DFT results

According to PET-OMat-S (machine-learned potential), LaMg$_4$Sr$_3$ [P4/mmm] (remark: without LO-TO splitting) has a top optical phonon of 173 cm-1.
At the hybrid DFT (HSE06) level, ordered MgGe$_{0.5}$Sn$_{1.5}$O$_3$ [Cm] shows a theoretical smallest direct gap of 2.473 eV.
According to hybrid DFT (HSE06), HfPbS$_3$ [R$\bar{3}$] has an onset of strong absorption (10 per μm) of 2.793 eV, a reflectance at 589 nm of 26.43 %, a refractive index at 589 nm of 3.116, an extinction coefficient at 589 nm of 0.000, a refractive index at 193 nm of 1.859 and an extinction coefficient at 193 nm of 1.548.
At the DFT (LDA) level, brownmillerite In$_2$Sr$_2$O$_5$ shows a theoretical smallest direct gap of 0.996 eV.